{"formula": "titanium disilicide (TiSi2)", "sg": "Fddd", "case": "randomly distributed P_Si substitutional defects, 2.9 per 100 lattice sites, or 4% of the Si sites", "xc": "DFT-PBEsol", "smallest nearest-neighbour separation between phosphorus atoms [Å]": 2.61, "closest P···Ti contact [Å]": 2.47, "closest P···Si contact [Å]": 2.47, "smallest nearest-neighbour separation between titanium atoms [Å]": 3.05, "closest Ti···Si contact [Å]": 2.51, "smallest nearest-neighbour separation between silicon atoms [Å]": 2.48}